Simulation summary

CsLaZn2Br8 (space group R-3) by HSE => calculated E_gap 4.26 eV
SrPb2HgF8 (space group Pmmm) by HSE => calculated E_gap 3.96 eV
La3Ni7Zn2 (space group R-3m) by r²SCAN => ε_2 at 0.5 eV excluding the intraband (Drude) term 74, ε_2 at 0.75 eV excluding the intraband (Drude) term 53, ε_2 at 1 eV excluding the intraband (Drude) term 41, ε_2 at 1.25 eV excluding the intraband (Drude) term 43, ε_2 at 1.5 eV excluding the intraband (Drude) term 34, ε_2 at 2 eV excluding the intraband (Drude) term 20
Co2Rh4Ir3 (space group C2/m) by r²SCAN => ⟨q_Bader⟩(Co) 0.50 e, ⟨q_Bader⟩(Rh) -0.04 e, ⟨q_Bader⟩(Ir) -0.28 e
Ti5Fe4Ga (space group P4/mmm) by r²SCAN => distance between the nearest titanium and iron atoms 2.54 Å, distance between the nearest titanium and gallium atoms 2.72 Å
Y5Ir4Pd (space group P4/mmm) by r²SCAN => reflectance dip wavelength 440 nm, dip reflectance 31 %
LaIr6Ge3Si (space group P-6m2) by r²SCAN => ⟨q_Bader⟩(La) 1.62 e, ⟨q_Bader⟩(Ir) -0.71 e, ⟨q_Bader⟩(Ge) 0.39 e, ⟨q_Bader⟩(Si) 1.50 e
NaTcBr5 (space group C2/c) by r²SCAN+rVV10 => magnetic moment per atom 0.00 Bohr magnetons per atom
ScNbMn4 (space group R3m) by r²SCAN => ε_2 at 3 eV excluding the intraband (Drude) term 16, ε_2 at 5 eV excluding the intraband (Drude) term 9.0
KNi3AlSi3O10(OH)2 (space group P1) by r²SCAN+U => Curie temperature T_C 14 K, mean-field estimate of the ordering temperature 41 K, Θ_CW 41 K, magnon bandwidth 17 meV
CoRuGaAl (space group F-43m) by r²SCAN => Co 3d partial density of states at the Fermi level per eV per Co atom 0.38, Ru 4d partial density of states at the Fermi level per eV per Ru atom 0.36, Ga 4s partial density of states at the Fermi level per eV per Ga atom 0.008, Ga 4p partial density of states at the Fermi level per eV per Ga atom 0.12, Al 3p partial density of states at the Fermi level per eV per Al atom 0.11
TiCuAl2 (space group P4/mmm) by r²SCAN => K_0 127 GPa